Simulation summary

| crystal | method | remark | result |
|---|---|---|---|
| melt-quenched amorphous zinc hafnium magnesium oxide (Hf/(Zn+Hf+Mg) = 0.25, Mg/(Zn+Hf+Mg) = 0.25) | r2SCAN+rVV10 | a learned potential made the glass | volumetric mass density 6.255 g/cm^3; modulus of elasticity in tension 106 GPa; average cation coordination number 4.76; average distance between bonded atoms 2.026 angstrom; ΔE_form -2.54 eV per atom |
| melt-quenched amorphous zinc silicon phosphorus oxide (Si/(Zn+Si+P) = 0.35, P/(Zn+Si+P) = 0.26) | r2SCAN+rVV10 | a learned potential made the glass | volumetric mass density 3.214 g/cm^3; modulus of elasticity in tension 62.5 GPa; average cation coordination number 4.09; average distance between bonded atoms 1.749 angstrom; ΔE_form -2.41 eV per atom |
| amorphous Si60Zn40 oxide | r2SCAN+rVV10 | a learned potential made the glass | volumetric mass density 3.231 g/cm^3; modulus of elasticity in tension 67.7 GPa; average cation coordination number 4.03; average distance between bonded atoms 1.768 angstrom; ΔE_form -2.52 eV per atom |
| melt-quenched amorphous yttrium zirconium tantalum oxide (Zr/(Y+Zr+Ta) = 0.33, Ta/(Y+Zr+Ta) = 0.06) | r2SCAN+rVV10 | a learned potential made the glass | volumetric mass density 5.388 g/cm^3; modulus of elasticity in tension 115 GPa; average cation coordination number 6.25; average distance between bonded atoms 2.225 angstrom; ΔE_form -3.73 eV per atom |
| amorphous Co55Nb20Si15Hf10 | r2SCAN meta-GGA | a learned potential made the glass | volumetric mass density 9.152 g/cm^3; mean number of nearest neighbours 12.2; average distance between bonded atoms 2.659 angstrom; ΔE_form -0.184 eV per atom |
| amorphous In44Ge24Si19Sn13 oxide | r2SCAN+rVV10 | a learned potential made the glass | volumetric mass density 5.487 g/cm^3; modulus of elasticity in tension 95.9 GPa; average cation coordination number 5.16; average distance between bonded atoms 1.994 angstrom; ΔE_form -2.00 eV per atom |
| amorphous Zr90Ge5Hf5 oxide | r2SCAN+rVV10 | a learned potential made the glass | volumetric mass density 5.687 g/cm^3; modulus of elasticity in tension 139 GPa; average cation coordination number 6.50; average distance between bonded atoms 2.130 angstrom; ΔE_form -3.56 eV per atom |
| melt-quenched amorphous SiSeS (atomic ratio Si:Se:S = 30:40:30) | r2SCAN+rVV10 | a learned potential made the glass | volumetric mass density 2.711 g/cm^3; modulus of elasticity in tension 12.5 GPa; mean number of nearest neighbours 2.60; average distance between bonded atoms 2.225 angstrom; ΔE_form -0.454 eV per atom |
| melt-quenched amorphous tungsten tellurium oxide (W/(W+Te) = 0.11) | r2SCAN+rVV10 | a learned potential made the glass | volumetric mass density 5.803 g/cm^3; modulus of elasticity in tension 46.7 GPa; average cation coordination number 4.30; average distance between bonded atoms 1.965 angstrom; ΔE_form -1.25 eV per atom |
| melt-quenched amorphous Ga-In-Zn-O (cation ratio Ga:In:Zn = 39:39:22) | r2SCAN+rVV10 | a learned potential made the glass | volumetric mass density 5.984 g/cm^3; modulus of elasticity in tension 104 GPa; average cation coordination number 4.87; average distance between bonded atoms 2.025 angstrom; ΔE_form -1.83 eV per atom |
| melt-quenched amorphous Si–Te–Se (5 at.% Si, 85 at.% Te and 10 at.% Se) | r2SCAN+rVV10 | a learned potential made the glass | volumetric mass density 5.450 g/cm^3; modulus of elasticity in tension 19.5 GPa; mean number of nearest neighbours 2.27; average distance between bonded atoms 2.745 angstrom; ΔE_form 0.0698 eV per atom |
| melt-quenched amorphous hafnium tantalum aluminum silicon oxide (Ta/(Hf+Ta+Al+Si) = 0.16, Al/(Hf+Ta+Al+Si) = 0.1, Si/(Hf+Ta+Al+Si) = 0.08) | r2SCAN+rVV10 | a learned potential made the glass | volumetric mass density 8.024 g/cm^3; modulus of elasticity in tension 119 GPa; average cation coordination number 5.90; average distance between bonded atoms 2.036 angstrom; ΔE_form -3.48 eV per atom |
| amorphous Hf90Mg10 oxide | r2SCAN+rVV10 | a learned potential made the glass | volumetric mass density 9.207 g/cm^3; modulus of elasticity in tension 153 GPa; average cation coordination number 6.31; average distance between bonded atoms 2.105 angstrom; ΔE_form -3.68 eV per atom |
| amorphous Hf71Y22Al7 oxide | r2SCAN+rVV10 | a learned potential made the glass | volumetric mass density 8.154 g/cm^3; modulus of elasticity in tension 126 GPa; average cation coordination number 6.23; average distance between bonded atoms 2.131 angstrom; ΔE_form -3.73 eV per atom |
| amorphous Mg46Si38Sc16 oxide | a learned potential | - | volumetric mass density 2.902 g/cm^3; atomic density 82.06 atoms/nm³; average cation coordination number 4.707 |
| melt-quenched amorphous Ge–Sb–Se (21 at.% Ge, 11 at.% Sb and 68 at.% Se) | r2SCAN+rVV10 | a learned potential made the glass | volumetric mass density 4.431 g/cm^3; modulus of elasticity in tension 15.2 GPa; mean number of nearest neighbours 2.54; average distance between bonded atoms 2.443 angstrom; ΔE_form -0.181 eV per atom |